Simulation summary

HSE06 run on RhCo2Pt (space group I-4m2), (100) surface, 3.7 Å film finished: net magnetic moment μ = 1.6 μB per atom
HSE06 run on (010) Co1 Mo3 Ni2 Si3 surface (space group Imm2), d_slab = 6.1 Å finished: calculated band gap = 0.0 eV